DFT results

Crystal  Symmetry  Theory  Remark  one-shot GW bandgap before subtracting the exciton binding energy [eV]
Pb8BiIn15O40  Cm  G0W0 from r2SCAN, before the exciton  -  1.07
InRhO3 perovskite  -  G0W0 from r2SCAN, before the exciton  -  1.47
Nd2NCl2F  Ibam  G0W0 from r2SCAN, before the exciton  4f levels left out  4.30
lithium trititanate  P2_1/m  G0W0 from r2SCAN, before the exciton  -  5.19
RbZn4P3  P4/mmm  G0W0 from r2SCAN, before the exciton  -  1.06
RbK3(SeO3)2  P-3  G0W0 from r2SCAN, before the exciton  -  7.38
spinel ZnGa2O4  Fd-3m  G0W0 from r2SCAN, before the exciton  -  4.98
CuAu-ordered Ga2AsP  -  G0W0 from r2SCAN, before the exciton  -  2.04
magnesium orthotellurate  R3  G0W0 from r2SCAN, before the exciton  -  6.23
BiInO4  P2/c  G0W0 from r2SCAN, before the exciton  -  1.02
PbIn2O5  Cmcm  G0W0 from r2SCAN, before the exciton  -  1.72
KLuO2  R-3m  G0W0 from r2SCAN, before the exciton  -  6.16